Computed values

CaTiN2 in Pmmn, Si substituting for N (6-fold site), 1 in 16 by BLYP (remark: doubtful: it includes the strain energy of another functional's geometry) → substitution energy E_sub 4.73 eV